Calculated properties

Sr2KSbCl8 (P2/m, monoclinic)
functional: r²SCAN+rVV10
distance to the next valence band: 0.75 eV

GaCsCl4 (Pnma, orthorhombic)
functional: r²SCAN+rVV10
elastic constant (C11): 20.3 GPa
elastic constant (C12): 11.6 GPa
elastic constant (C13): 9.4 GPa
elastic constant (C22): 23.7 GPa
elastic constant (C23): 7.5 GPa
elastic constant (C33): 19.9 GPa

C6H14ClNO5 (P2_1, monoclinic)
functional: r²SCAN+rVV10 shifted to the HSE06 gap
onset of direct absorption at 1 per μm: 7.44 eV
calculated onset above band gap: 0.04 eV
onset of direct absorption at 10 per μm: 7.94 eV
direct absorption at 589 nm: 0.00 per μm
efficiency of an ideal solar cell 0.5 μm thick by direct absorption: 0.0 %

Al4Ta2Sc (I4/mmm, tetragonal)
functional: DFT-r2SCAN
states at the Fermi level: 0.35 per eV per atom

Gd3SiI3 (I4132)
functional: r²SCAN+rVV10
shear modulus: 24.7 GPa
Young's modulus: 60.6 GPa
Poisson ratio: 0.23
density: 6.58 g/cm³
hydrostatic bulk modulus: 36.8 GPa
universal anisotropy index: 0.75

HfZr2Si2 (P4/mbm)
functional: DFT-r2SCAN
unscreened plasma energy of free electrons: 3.37 eV
least unscreened plasma energy over polarisations: 3.13 eV
lowest plasmon: 17.80 eV
sunlight absorbed by an opaque piece: 48 %
daylight through a 10 nm film: 26 %
width of hyperbolic range: 0.00 eV

MgCu2SiS4 (I-42m, tetragonal)
functional: DFT-r2SCAN
electron mass (in the ab plane): 0.27 m_e
electron mass (along c): 0.38 m_e

PbFe2(P2O7)2 (P-1)
functional: DFT-HSE06
calculated band gap: 3.73 eV

KRbSiTe2S (C2/m, monoclinic)
functional: r²SCAN + spin-orbit coupling
valence spin splitting: 0.00 meV
valence spin splitting coefficient α: 0.00 eV Å
conduction spin splitting: 0.00 meV
conduction spin splitting coefficient α: 0.00 eV Å

MgMn2AlGe2 (P4mm)
functional: DFT-r2SCAN
resistivity times mean free path along worst axis: 36.7 ×10⁻¹⁶ Ω m²

VGa2KO6 (C2/c, monoclinic)
functional: DFT-r2SCAN
electron mass (along b): 2.5 m_e
electron mass (along [10−1]): 2.6 m_e
electron mass (at 23° from [101]): 3.5 m_e

UPa3Ce4N8 (R-3m, rhombohedral)
functional: DFT-r2SCAN
states at the Fermi level: 0.63 per eV per atom